Simulation summary

## BaNiF6 in R-3m, +2% strain applied along the [1-100] axis
r²SCAN results
softest optical mode frequency at q = 0 (negative if unstable): -37.90 cm^-1
mean electronic dielectric constant ε∞: 2.862
n_avg (long-wavelength limit, mean over directions): 1.692

## LiHfIrGe in F-43m
PBEsol results
K0: 168 GPa

## TiCu4Al3 in P4/mmm
HSE06 results
calculated electronic band gap: 0.00 eV

## Mg2PN3 in Cmc21, +2% biaxial strain in the (100) plane
PBEsol results
remark: without LO-TO splitting
top zone-centre optical mode: 972 cm^-1

## CsRbCaCl4 in I4mm, -2.4% biaxial strain in the (001) plane
PBEsol results
calculated Eg (direct): 5.177 eV

## BeCuGaS3 in Cm
revPBE0+SOC results
calculated electronic band gap: 3.28 eV

## Ti2Ru2NiCuAl2 in P-4m2
PBEsol results
softest optical mode frequency at q = 0 (negative if unstable): 130.4 cm^-1
phonon-induced electrical resistivity parallel to the basal plane at 300 K: 23.33 micro-ohm cm
c-axis electron-phonon resistivity at 300 K: 20.95 micro-ohm cm
λ: 0.336
electron mean free path at 300 K: 4.565 nm

## ordered In0.5Al0.5N in R3m
SevenNet-0 (machine-learned potential) results
softest optical mode frequency at q = 0 (negative if unstable): 65.88 cm^-1